Calculated properties

HSE06 hybrid DFT gives an O atom in an interstitial position near the boundary between monoclinic HfO2(001) and amorphous SiO2 (2.1 Å into the monoclinic HfO2 from interface 1, bonded to 1 O at charge +2, bonded to 1 Hf + 2 Si at charge -2) (remark: one site in one model; a metastable level; includes a wider rearrangement of the stack; the defect moves or rebonds away from this site; not converged with the cell's size; this method missed its lab check; includes rebonding) a vertical level above valence band of monoclinic HfO2 (charge -1 to -2) of 3.88 eV, a relaxation energy after the vertical transition (charge -1 to -2) of 1.92 eV, a vertical level above valence band of monoclinic HfO2 (charge -2 to -1) of 0.50 eV, a relaxation energy after the vertical transition (charge -2 to -1) of 1.46 eV and a mass-weighted displacement ΔQ between the charge states (-1/-2) of 13.8 amu^½ Å.

DFT (PBEsol) predicts that the band of the rock of CH3 bonded to Si (mixed with the antisymmetric Si-C stretch of CH3 bonded to Si; the 2nd highest in wavenumber of 3 such; 2 modes per cell) at the reacting site after the step Ge-H* + SiMe3(NMe2) → Ge-SiMe3* + HNMe2 on dimerized Ge(100) slab (2×1 reconstruction, one terminal H per dimer atom) (A_cell = 1.3 nm²) (remark: not checked against measurements; the product may have lower forms) has an infrared intensity (per cell, field normal to the surface) of 0.7 km/mol.

DFT (PBEsol) gives Co_Cu at the θ-CuAl2(001)/TiN(001) CSL interface with Al termination of the θ-CuAl2 (areal solute density 1/0.72 nm⁻², commensurate 1:4 surface cells, θ = 0°, ε(TiN) = 0.3%, 0.3%) (remark: not checked against measurements; an idealized interface, with no sites tried inside the TiN) a segregation energy from a substitutional site in bulk CuAl2 (negative if bound) (most stable site) of -0.38 eV.

RPBE predicts that a single Au adatom on Hf(0001) (remark: the same calculation in r2SCAN+rVV10 missed its lab check on barriers; the slab's magnetism may be an artefact) has a hopping diffusion barrier in the easiest direction of 0.208 eV.

PBEsol on HSE06 geometries predicts that the Zr-Zr pair (Zr(Hf)–Zr(Hf)) in hafnium oxide (Pca21) (charge -1, spin 1/2, about C1 symmetry, nucleus: Zr with 7 O at 2.08 to 2.40 Å, part of the defect, 3.23 Å from the atom with the most spin) (remark: hardly checked against measurements for such a metal; much of the isotropic part may be the PAW potential's error; the isotropic part is numerically unsure by about 3 MHz; the electron may be partly the host's own; the orbital term is left out, and may be large; the isotropic part lacks core polarization) has an isotropic ⁹¹Zr hyperfine coupling a of 32.0 MHz.

r2SCAN meta-GGA predicts that an O atom (bonded to 3 In and 1 Ga; 3.25 Å from the defect) at an O vacancy (charge +2; the missing O was bonded to 3 In; nearest metals In at 1.8 Å, In at 2.1 Å, In at 2.5 Å, In at 3.3 Å and Ga at 3.3 Å) in amorphous In-Ga-O with In:Ga = 2:1 (remark: such values missed their lab check; a learned potential made the glass; includes a lasting rearrangement of the glass) has a quadrupole coupling C_Q of ¹⁷O of -1.80 MHz and a field-gradient asymmetry η of 0.48.

DFT (PBEsol) gives ruthenium (Fm-3m) (sheared along [100] on (001), cell otherwise free to relax) (remark: not checked against measurements; in r2SCAN an instability sets in before the peak) an engineering shear strain at the peak stress of 21.9 %.

r2SCAN meta-GGA gives an O atom (bonded to 2 Ga and 1 Zn; 3.08 Å from the defect) at an O vacancy holding one H (charge +1; as H on metal; the missing O was bonded to 3 Ga; nearest metals Ga at 1.7 Å, Ga at 2.3 Å, Ga at 2.5 Å, Ga at 2.9 Å and Ga at 3.3 Å) in amorphous Ga-Zn-O with Ga:Zn = 5:1 (remark: not checked against measurements; a learned potential made the glass; without the cell's charged background, about 0.2 eV higher per unit of positive charge; with the core hole its sign may differ) an initial-state O 1s binding-energy shift (relative to its element's mean in the defect-free film) of -0.17 eV and an initial-state O 1s binding-energy shift (relative to the same atom without the defect) of 0.08 eV.

rev-vdW-DF2 gives the band of the antisymmetric C-H stretch of CH3 bonded to Si (6 modes per cell) at the reacting site after the step S-H* + SiMe3(NMe2) → S-SiMe3* + HNMe2 on ZnS(110) (B3 structure) with a partially dissociated H2S layer (1:1 with surface Zn, one-third present as SH + H) (A_cell = 1.2 nm²) (remark: the product may have lower forms) a mean length of the stretching bonds of 1.102 Å.

r2SCAN meta-GGA predicts that an O atom (bonded to 3 In; 3.13 Å from the defect) at interstitial H (charge +1; as a hydroxyl; nearest metals Ga at 2.3 Å, Ga at 2.4 Å, Ga at 2.7 Å, Ga at 2.8 Å and In at 2.9 Å) in amorphous In-Ga oxide (In:Ga = 1:1) (remark: not checked against measurements; a learned potential made the glass; without the cell's charged background, about 0.2 eV higher per unit of positive charge; with the core hole its sign may differ) has an initial-state O 1s binding-energy shift (relative to its element's mean in the defect-free film) of -0.24 eV and an initial-state O 1s binding-energy shift (relative to the same atom without the defect) of 0.05 eV.

LC-ωPBE-D3(BJ)/SMD//B3LYP-D4 gives the aqueous Si(OH)F2-OSiH3 + OH⁻ reaction (Si–O cleavage, SiO2 cluster model) (etchant 1 mol dm⁻³, 1 additional explicit solvent water, associative mechanism) (remark: this method missed its lab check; with so few waters the separated reactants lie too high, so the etchant seems too reactive) a Gibbs energy of the reactant complex relative to the separated reactants (25 °C) of -61.1 kJ/mol, a Gibbs energy of the first transition state relative to the separated reactants (Si-O forms and 2 H transfers, 25 °C) of -1.6 kJ/mol, a Gibbs energy of the intermediate relative to the separated reactants (adduct, 25 °C) of -84.9 kJ/mol, a Gibbs energy of the second transition state relative to the separated reactants (Si-O breaks and H transfer, 25 °C) of -16.4 kJ/mol and a Gibbs energy of the product complex relative to the separated reactants (25 °C) of -73.3 kJ/mol.

r2SCAN+rVV10//rev-vdW-DF2 gives the MoO2Br–Br bond-breaking step MoO2Br2* → MoO2Br* + Br* on Si-terminated Mo3Si(110) with 7.4 CH3 nm⁻² preadsorbed (lateral cell area: 1.35 nm²) (remark: the same calculation in rev-vdW-DF2 missed its lab check on clean surfaces' barriers; the layer has a lower arrangement that the search missed; the surface itself rearranges; the layer rearranges into a higher form than its reference, and a lower one may exist) an energy of the transition state relative to the gas-phase reactant of 0.00 eV and an energy of the transition state less that on the clean surface, both relative to the gas of 3.05 eV.

HSE06 hybrid DFT gives an O vacancy near the interface of Al2O3 on In-terminated InP(001) (0.1 Å into the amorphous Al2O3 from interface 1, the upper cation-terminated (001) face of InP against Al2O3, at a site bonded to 1 Al + 2 In) (remark: one site in one model; shallow levels aren't counted; includes a wider rearrangement of the stack; a lower structure may be missing) a stable charge with the Fermi level at the VBM of InP of 2 e and a stable charge with the Fermi level at the CBM of InP of 0.00 e.

harmonic transition-state theory on rev-vdW-DF2 gives the reaction Sc(Me-amd)3* → Sc(CH3NC(CH3)NCH2)(Me-amd)2* + H* on Al/Sc-terminated Al3Sc(111) precovered with 10.3 Sc per nm² (2.03 nm² cell, Me-amd: N,N'-dimethylacetamidinate) (remark: this method missed its lab check on clean surfaces' barriers; the surface itself rearranges; the barrier may be too high, as the path starts above the reactants' lowest state; may be too fast, as any rise to the separated fragments isn't counted) a log10 of the forward rate constant in s⁻¹ (200 °C) of 7.5, a log10 of the forward rate constant in s⁻¹ (300 °C) of 8.4 and a log10 of the forward rate constant in s⁻¹ (400 °C) of 9.0.

HSE06 hybrid DFT gives Zn on Ga's site next to a vacancy of O in beta-Ga2O3 (C2/m) (charge 0, spin 1/2, on the O site with 3 Ga at a mean 1.91 Å and the Ga site with 6 O at a mean 2.00 Å, about C1 symmetry, nucleus: Ga with 5 O at 1.91 to 1.98 Å, 3.51 Å from the atom with the most spin) (remark: this charge is never the stable one; the isotropic part lacks core polarization) a principal ⁶⁹Ga hyperfine value (smallest in size) of 74.3 MHz, a principal ⁶⁹Ga hyperfine value (middle in size) of 74.5 MHz and a principal ⁶⁹Ga hyperfine value (largest in size) of 95.2 MHz.

HSE06 hybrid DFT gives the Mn-vacancy pair (Mn(Ga)–Va(Ga)) in gallium nitride (charge 0, spin 5/2, about Cs symmetry, nucleus: N with 1 Mn at 1.72 Å and 2 Ga at 1.95 Å, 1.72 Å from the atom with the most spin) (remark: may be spin-contaminated) a net p spin on the atom (in its PAW sphere) of -0.257 electrons.

r2SCAN meta-GGA gives interstitial Pd in WSi2 (I4/mmm) (remark: not checked against measurements; may not be converged with the cell's size) a solution energy (against bulk Pd) of 4.45 eV.

RPBE gives lattice diffusion of Y in fcc Rh (remark: the same calculation in r2SCAN missed its lab check) a migration barrier of the pair of substitutional Y and a vacancy on Rh sites of 1.66 eV.

PBEsol with a finer k-mesh on r2SCAN+rVV10 geometries predicts that (0001)-oriented wurtzite AlN between short-circuited (110)-oriented TaC electrodes (single-domain film of 8 cation layers, sharp interfaces, rocksalt TaC electrodes strained to the film lattice) (remark: the same calculation in r2SCAN+rVV10 missed its lab check; an electrode reconstructed; includes any change in the interface's bonding) has a change in the electron barrier on polarization switching (pointing away from the electrode minus toward it) of 0.08 eV.

DD-PBE0 on HSE06 geometries predicts that Zr on Si's site next to interstitial O in α-quartz SiO2 (P3221) (charge +1, spin 1/2, about C1 symmetry, nucleus: Si with 4 O at 1.60 to 1.63 Å, 4.16 Å from the atom with the most spin) has a net spin on the atom (in its Voronoi cell) of 0.000 electrons.

LAK on r2SCAN geometries predicts that a Zn atom (bonded to 4 O and 1 H; to 5 O without the defect; 1.75 Å from the defect) at an O vacancy with one H 2.6 Å away (charge -1; as H on metal; the missing O was bonded to 1 In, 1 Ga and 1 Zn; the metals nearest to the vacant site are In at 1.5 Å, Ga at 1.6 Å, Ga at 2.6 Å, Ga at 3.5 Å and Ga at 3.6 Å) in amorphous-phase InGaZnO4 (remark: such values missed their lab check; a learned potential made the glass; the structure isn't a minimum in HSE06; metals trap two of the electrons, and in HSE06 such forms are almost never as stable as charge +1) has a quadrupole coupling C_Q of ⁶⁷Zn of 7.4 MHz.

r2SCAN meta-GGA predicts that an O atom (bonded to 3 Ga; 2.58 Å from the defect) at interstitial H (charge +1; as a hydroxyl; nearest metals Ga at 2.5 Å, Ga at 2.6 Å, In at 2.8 Å, Ga at 2.8 Å and In at 2.9 Å) in amorphous In-Ga-O with In:Ga = 1:5 (remark: not checked against measurements; a learned potential made the glass; without the cell's charged background, about 0.2 eV higher per unit of positive charge; with the core hole its sign may differ) has an initial-state O 1s binding-energy shift (relative to its element's mean in the defect-free film) of 0.54 eV and an initial-state O 1s binding-energy shift (relative to the same atom without the defect) of 0.02 eV.

G0W0@ωB97X-D3(BJ)//ωB97X-D3(BJ) predicts that gaseous IrFCl3 (name: trichlorofluoroiridium) (remark: not checked against measurements) has a binding energy of occupied level 1 (counted from the highest, with levels of like energy grouped) of 11.3 eV, a binding energy of occupied level 2 (counted from the highest, with levels of like energy grouped) of 11.3 eV, a binding energy of occupied level 3 (counted from the highest, with levels of like energy grouped) of 11.4 eV, a binding energy of occupied level 4 (counted from the highest, with levels of like energy grouped) of 11.6 eV, a binding energy of occupied level 5 (counted from the highest, with levels of like energy grouped) of 11.8 eV and a binding energy of occupied level 6 (counted from the highest, with levels of like energy grouped) of 12.0 eV.

r2SCAN on HSE06 geometries gives the Cl-Nb pair (Cl(O)–Nb(Zr)) in monoclinic zirconia (charge 0, spin 1, on the O site with 3 Zr at a mean 2.09 Å, about C1 symmetry, nucleus: O with 1 Nb at 2.11 Å and 3 Zr at 2.14 to 2.26 Å, 2.11 Å from the atom with the most spin) (remark: in a test radical the isotropic part was over 25% off the all-electron value) an isotropic ¹⁷O hyperfine coupling a of -3.29 MHz and an axial ¹⁷O hyperfine coupling b (A∥ = a + 2b) of -2.75 MHz.

r2SCAN+rVV10//rev-vdW-DF2 predicts that the reaction Ni(CH2CHCH2)2* → Ni(CH2CHCH2)(CH2CCH2)* + H* on Ni-terminated δ-Ni2Si(100) (axes b < a < c) precovered with 2.9 CH2CHCH2 per nm² (1.05 nm² cell) (remark: the same calculation in rev-vdW-DF2 missed its lab check on clean surfaces' barriers; the layer rearranges into a higher form than its reference, and a lower one may exist; it binds differently on the clean surface) has an energy of the transition state less that on the clean surface, both relative to the gas of 2.47 eV.

rev-vdW-DF2 on r2SCAN+rVV10 geometries gives the reaction Y-O + NH3 → Y-NH2 + H-O of one molecule with one Y-O bond in amorphous Y2O3 (at one 2.19 Å bond picked for a low transition state, with the attacked Y bonded to 6 O, and the leaving O to 3 Y at angles of 113° and 124° to the bond) (remark: barely checked against measurements; a learned potential made the glass; other bonds change too; probably about 0.2 eV too low, to judge by coupled cluster on molecules; the search is unsure in glasses with a metal; the attacked bond doesn't fully break; includes a lasting rearrangement of the glass) a transition-state energy (relative to the free gas and the empty glass) of 0.06 eV.

one-shot HSE06 on r2SCAN+rVV10 orbitals and geometries predicts that a freestanding ZrO2 membrane with (101) faces and 6 cation layers, derived from the tetragonal P42/nmc polymorph (indexing cell 3.6 × 3.6 × 5.2 Å, adsorbates: none, defects per 45 Å² cell: 2 Nd_Zr and 1 V_O, dopant location: middle layers) (remark: not checked against measurements; the doped film is only metastable; the k-mesh can miss a band edge; 4f levels left out) has an ionisation energy (face with the higher vacuum level) of 7.89 eV, an ionisation energy (face with the lower vacuum level) of 7.37 eV, an electron affinity (face with the higher vacuum level) of 2.92 eV, an electron affinity (face with the lower vacuum level) of 2.39 eV and a calculated band gap (counting any surface states) of 4.98 eV.

rev-vdW-DF2//r2SCAN+rVV10 predicts that Cl/InP(110) with 1.4 Cl atoms nm⁻² adsorbed on the originally clean surface (A = 1.47 nm² per surface cell) (remark: a rebuilt layer, which a real surface needn't reach; r2SCAN+rVV10 missed its lab check on level shifts) has a shift of the vacuum level from the unmodified surface (against the potential deep in the slab) of 0.58 eV.

transition-state theory with Eckart tunneling on r2SCAN-D4//ωB97X-D3(BJ) gives the gas-phase reaction Ru(acac)2(CO) + SiH3OH → RuH(OSiH3)(acac)2(CO) (second reactant: a molecular model of a lone silanol, in its smallest model; surface modeled: silica; acac: acetylacetonate) (remark: not checked against measurements) a log10 of the rate constant in cm³ molecule⁻¹ s⁻¹ (100 °C, high-pressure limit) of -27.6, a log10 of the rate constant in cm³ molecule⁻¹ s⁻¹ (200 °C, high-pressure limit) of -25.0, a log10 of the rate constant in cm³ molecule⁻¹ s⁻¹ (300 °C, high-pressure limit) of -23.3 and a log10 of the rate constant in cm³ molecule⁻¹ s⁻¹ (400 °C, high-pressure limit) of -22.1.

TASK gives a gallium dangling bond back-bonded to three N atoms with an O atom added, near the interface of SiO2 on the polar faces of Al0.25Ga0.75N (within Al0.25Ga0.75N at 0.6 Å from interface 1, formed by SiO2 and the metal-polar (0001) surface of Al0.25Ga0.75N) (remark: one site in one model; a lower structure may be missing; the passivant also bonds to other atoms; the passivant doesn't stay bonded at the defect; the defect moves or rebonds away from this site; the same calculation in HSE06 missed its lab check) a transition level above valence band of Al0.25Ga0.75N (+1/-1) of 0.48 eV.

HSE06 hybrid DFT predicts that H_i near the interfaces of the HfO2/SiO2/Si(110) stack (1.2 Å into the Si from interface 1, the upper (110) face of Si against SiO2, bonded to 1 O at charge +1, bonded to 1 Si at charge -1) (remark: one site in one model; its depth differs with its charge) has a net spin moment (charge state -1) of 0.00 μB, a length of the H atom's shortest bond, to Si (charge state -1) of 1.520 Å and an intrinsic atomic orbital (IAO) charge of the H atom (charge state -1) of -0.16 e.

B3LYP-D4/C-PCM gives the third transition state in the aqueous cleavage of the Ge-Ge bond of Ge(OH)2F-GeH3 (a cluster model of germanium) by HF2⁻ (3 further explicit waters, etchant at 1 mol/L, associative path; at this point: Ge-Ge breaks) a Ge-Ge distance (bond to the leaving group) of 3.608 Å and a magnitude of the imaginary frequency of 74 cm-1.